Task: estimate the r²SCAN result for GaAl2PAs2 in #156 (biaxially strained by -1.2% in the (0001) plane).
Answer: calculated band gap 1.49 eV

Q: What does HSE06 give for ordered Mg0.75Zn0.25O in #221 (-4.5% uniaxial deformation along [111], cell otherwise fixed)?
A: The calculated band gap is 4.46 eV.

Task: estimate the HSE06 result for ZnCd4S2Se3 in #160 (biaxially strained by -1% in the (0001) plane).
Answer: calculated band gap 1.53 eV

Task: estimate the B3PW91 result for PbBi2ZrO6 in #146.
Answer: calculated band gap 3.77 eV